PBEsol on HSE06 geometries predicts that a pair made of interstitial carbon and substitutional germanium (C_i–Ge_Si) in diamond cubic Si (charge -1, spin 1/2, about Cs symmetry, nucleus: Si with 1 C at 1.80 Å, 2 Si at 2.32 Å and 1 Ge at 2.47 Å, 3.02 Å from the atom with the most spin) (remark: the isotropic part lacks core polarization) has a Fermi-contact hyperfine coupling a for silicon-29 of -60.7 MHz and an axial component b of the ²⁹Si hyperfine tensor (A∥ = a + 2b) of -0.90 MHz.

scalar-relativistic MP2 gives a single gas-phase pair of neutral H and Cl atoms (lowest electronic state found, relative to the separated-atom limit) (remark: not checked against measurements) a pair potential V(r) at r = 0.25 Å of 285.1 eV, a pair potential V(r) at r = 0.3 Å of 202.1 eV, a pair potential V(r) at r = 0.35 Å of 147.7 eV, a pair potential V(r) at r = 0.4 Å of 109.2 eV, a pair potential V(r) at r = 0.45 Å of 80.78 eV and a pair potential V(r) at r = 0.5 Å of 59.40 eV.

r2SCAN ΔSCF on r2SCAN+rVV10 geometries predicts that an O atom (bonded to C and Si, and to Al of the surface) of intact adsorbed SiMe3(OEt) on amorphous Al2O3 with 7.2 OH per nm² (coverage 0.90 per nm²) (remark: not checked against measurements; one small patch, and a learned potential made the glass; the surface is metastable, as it has a lower form) has a core-level O 1s binding-energy shift (relative to O bonded to C and Si in gaseous SiMe3(OEt)) of 1.07 eV, an initial-state part of the O 1s shift (relative to O bonded to C and Si in gaseous SiMe3(OEt)) of 2.11 eV and a final-state (screening) part of the O 1s shift (relative to O bonded to C and Si in gaseous SiMe3(OEt)) of -1.04 eV.

r2SCAN on r2SCAN+rVV10 geometries gives a Cl atom (in BCl2; bonded to B, and to Ir of the surface) of reacted BCl3 (split into BCl2 (on Ir) and Cl (on Ir)) on clean (111) surface of iridium (θ = 0.98 nm⁻²) (remark: other products may be lower) a Bader effective charge of chlorine in the ground state of -0.59 e, a Bader charge of Cl with the core hole (hole charge included) of -0.05 e and an adsorbate's uptake of Bader electrons in response to core ionisation (overstates the charge transfer) of 0.68.

HISS gives F_O in amorphous In-Ga-Zn-O (In:Ga:Zn = 1:1:4) (on O site, pre-defect bond distances to Ga/Zn/Zn = 1.82/1.89/1.92 Å) (remark: a learned potential made the glass; not checked against measurements; one site in one model) a charge-state transition level (+/-) under the CBM of -0.99 eV.

r2SCAN+rVV10 predicts that tetragonal (P42/nmc) HfO2 with Y on 6.25% of the cation sites and Nb on 6.25% of the cation sites (clamped to the polar phase's (001) plane at 0% biaxial strain, in its own lowest orientation, one quasi-random Hf28Y2Nb2O64 cell) (remark: the tetragonal cell is distorted, and is tetragonal only on average) has a mass density of 9.923 g/cm3 and an effective polar-mode frequency of 195 cm^-1.

ωB97M-V//ωB97X-D3(BJ) predicts that the gas-phase ion-pair formation e⁻ + YHEt2 → YHEt⁺ (rearranged) + C2H5⁻ + e⁻ (remark: not checked against measurements) has a thermochemical reaction threshold ΔE(0 K) of 8.60 eV.

ωB97M-V//ωB97X-D3(BJ) predicts that gaseous Mo(NtBu)(NMe2) (name: (tert-butylimido)(dimethylamido)molybdenum) has a 2S+1 (ground state) of 4.

HSE06+rVV10 on r2SCAN+rVV10 geometries predicts that one Zn atom on free-standing monolayer 1T-SnS2 with one S vacancy in the upper face (remark: not checked against measurements; may not be converged; a trap on the path costs more to leave; from below, a trap on the path costs more to leave) has a penetration barrier from above, relative to the landing site of 0.29 eV and an E_b(bottom→top) through the sheet, referenced to the landing site of 0.38 eV.

ωB97M-V//ωB97X-D3(BJ) predicts that gaseous Co(OAc)2 (name: bis(acetato)cobalt) has a Co 3d contribution to the orbital occupied by the extra electron in the rearranged anion of 64 %, a Co 4s contribution to the orbital occupied by the extra electron in the rearranged anion of 29 %, an O 2p contribution to the orbital occupied by the extra electron in the rearranged anion of 5 % and a √⟨r²⟩ for the orbital holding the added electron in the rearranged anion of 1.3 Å.

r2SCAN+rVV10 predicts that the band of the N-H stretch of weakly hydrogen-bonded NH bonded to three Al (2 modes per cell) at the reacting site before the step N-H* + SiMe3(NMe2) → N-SiMe3* + HNMe2 on AlN(10-10) with NH2 and H coadsorbed one per site on all first-layer Al and N atoms respectively (cell area 0.9 nm²) (remark: rough for a hydrogen-bonded group) has an anharmonic frequency (Morse estimate) of 3123 cm^-1.

r2SCAN+rVV10 on rescaled rev-vdW-DF2 geometries predicts that one chlorine atom incorporated on the aluminum sublattice of CoAl at 4.1 Å below the Al/Co-terminated (110) face (remark: the same calculation in rev-vdW-DF2 missed its lab check on pure metals; the slab may have a lower magnetic state) has a formation energy of substitutional Cl on the Al site relative to HCl(g) − 1/2 H2(g) and Al(s) of 6.15 eV.

ωB97M-V/SMD//B3LYP-D4 predicts that the second transition state in the aqueous cleavage of the Si-O bond of Si(OCH3)2(CH2OC(O)(CH2CH2CH3))-OCH3 by acid hydrolysis with H3O⁺ (3 further explicit waters, etchant at 1 mol/L, associative path; at this point: Si-O breaks and H transfer) has a Si-O WBO (bond to leaving group) of 0.15, a partial charge on the central Si from IAO population analysis of 1.77 e and an IAO atomic charge on the departing O atom of -0.57 e.

RPBE//rev-vdW-DF2 gives the reaction Ru(cymene)(chd)* → Ru(chd)* + cymene* on Ru(10-15) (chd: 1,3-cyclohexadiene, cymene: p-cymene) (remark: the barrier may be far too high, as the path may not begin at the reactant's lowest pose) an intrinsic activation energy of the surface step, from the adsorbed reactant of 1.33 eV and an E_TS − E(gas-phase reactant) of -0.72 eV.

CCSD(T)//ωB97X-D3(BJ) predicts that the gas-phase ion-pair formation e⁻ + RhMeCl2 → RhMeCl⁺ + Cl⁻ + e⁻ (remark: not checked against measurements; a ground state's spin is unsure) has a thermochemical reaction threshold ΔE(0 K) of 8.21 eV.

rev-vdW-DF2 predicts that the reaction Ru(PF3)* → Ru* + PF3* on Ru/Si-terminated CsCl-type RuSi(110) (remark: this method missed its lab check; the saddle has no imaginary mode on a rigid slab; the surface itself rearranges; an earlier saddle may be higher) has an intrinsic activation energy of the surface step, from the adsorbed reactant of 1.00 eV.

r²SCAN gives Si_As substitutional defect at a 90° Shockley partial with Ga core in GaAs (F-43m, no. 216) (Burgers vector 1/6⟨112⟩, line along ⟨110⟩, glide plane (111), core structure: glide set, with the double-period reconstruction, one defect per 16.0 Å of line) a shortest interatomic distance from Si in the bulk crystal (charge state -1) of 2.37 Å and a Löwdin charge of Si in the bulk, charge state -1 of -0.07 e.

r2SCAN on r2SCAN+rVV10 geometries predicts that the adsorbed product of the step Sn-O-H* + Hf(NMe2)4 → Sn-O-Hf(NMe2)3* + HNMe2 (earlier: SnCl4 binds at O-H and loses Cl as HCl, then H2O replaces the grafted group's Cl with OH, releasing HCl (three times)) on α-cristobalite SiO2(101) with 4.9 single silanols per nm² (coverage 0.61 per nm²) (remark: the product may have lower forms) has a vacuum level (VL) shift due to the adsorbate, referenced to the adsorbate-free surface of -0.96 eV.

harmonic transition-state theory on RPBE//rev-vdW-DF2 gives the reaction Rh(Me-amd)* → Rh(CH3NC(CH3)NCH2)* + H* on Al/Rh-terminated RhAl(110) (Me-amd: N,N'-dimethylacetamidinate) (remark: the barrier may be too low, as DFT didn't follow the whole path) a log10 k_f(200 °C) in s⁻¹ of 10.9, a log10 k_f(300 °C) in s⁻¹ of 11.4, a log10 k_f(400 °C) in s⁻¹ of 11.8 and a log10 of the site-normalized backward rate constant in s⁻¹ at unit coverages, 300 °C of 8.9.

rev-vdW-DF2 gives Mo(N(CH3)2)4 adsorbed on Si-terminated tetragonal MoSi2(112) precovered with 15.7 Si per nm² (1.65 nm² cell) (remark: this method missed its lab check on clean surfaces; the surface itself rearranges; the layer rearranges into a lower form than its reference; an adsorbed state may be short-lived; the search may have missed a lower arrangement of the layer; the layer is metastable) an E_ad (negative = bound) of -2.88 eV.

rev-vdW-DF2 with HSE06 band edges predicts that Ru on In's site in In3AlAs4 (P-43m) (an ordered alloy, with the pure elements as reservoirs) (remark: not checked against measurements) has a defect formation enthalpy with the Fermi energy at midgap of 1.83 eV and a most stable charge state with the Fermi level at midgap of 1 e.

r2SCAN+rVV10 gives a freestanding (010)-oriented antipolar Pbca ZrO2 thin film with a thickness of 6 cation layers (indexed to lattice parameters 10.1, 5.3 and 5.1 Å, clean slab with relaxed in-plane lattice vectors, areas of the bulk-truncated slab) (remark: not checked against measurements) an E_surf (mean of both faces) of 1.9 J m⁻², an energy above the bulk monoclinic (P21/c) polymorph of 537.0 meV per cation, a ΔE_bulk of the parent phase relative to the m-phase (P21/c) of 21.0 meV per cation and a magnitude of the vacuum potential step across the slab of 0.00 eV.

ωB97M-V/SMD//B3LYP-D4 gives the aqueous oxidation of the Si-Si bond of Si(OH)3-SiH3 (a cluster model of silicon) by H2O2 (1 further explicit water, etchant at 1 mol/L, an alternative to the lowest path found, one-step oxidation) (remark: this method missed its lab check; probably too high, as this functional overestimates saddles with a long O-O bond) a ΔG‡ at 25 °C (maximum rise in G from the reactants or any prior minimum) of 138.2 kJ/mol.

ωB97X-D3(BJ) predicts that the gas-phase proton-transfer reaction In(CH3)3 + HI → In(CH3)2I + CH4 has a 298 K reaction entropy at 1 bar of -19.1 J/(mol K) and a ΔZPE of reaction of 14.6 kJ/mol.